First-principles data

Compound; Symmetry; System; Functional; Remark; Result
AlAuCu2; Fm-3m; P = 2.5 GPa; r2SCAN; -; lowest zone-center optical phonon frequency (negative if imaginary) 159.5 1/cm
Ge2SbGaTe5; P3m1; P3m1 chemical order, 10% hetero-pairs; rVV10; doubtful: the average over energy may be far from the value at the Fermi level itself, and can even change the other way; electronic density of states near the Fermi level (within about 0.4 eV) 0.369 states/eV per atom
Ga2Nb3Zr3; Pmm2; -; PET-MAD-S 1.6 (machine-learned potential); -; compression modulus 106 GPa
Hf2FeNaO6; I-42m; -; PBEsol; not the ground state; magnetic moment per atom 0.50 μB per atom
Ni9LaMg2; R-3m; -; PBEsol; doubtful; magnetic moment per atom 0.13 μB per atom
Sc2TaNbSe6; R3; at 2 GPa; PBE; -; electronic density of states near the Fermi level (within about 0.2 eV) 0.482 states/eV per atom
TaHf2S5Se; P3m1; uniaxial ε_[1-100] = +3%, ε⊥ = 0; PBE+D3(BJ); -; "electronic density of states near the Fermi level (within about 0.2 eV) 0.297 states/eV per atom; strain energy per atom 7.987 meV per atom; applied uniaxial stress (σ > 0 for tension) 4.108 GPa"
Ni3PdSi4; Pm; -; MACE-MPA-0 (machine-learned potential); -; "Voigt–Reuss–Hill shear modulus 69.69 GPa; Hill Young's modulus EH 182.4 GPa"